Simulation summary

AuAg (P-3m1), neutral Au vacancy, 36-atom cell, Au-rich by HSE06 (remark: doubtful: it includes the strain energy of another functional's geometry) → E_form 0.56 eV
L10 VRh, (110) facet, 15.3 Å slab by PBEsol → workfunction 4.68 eV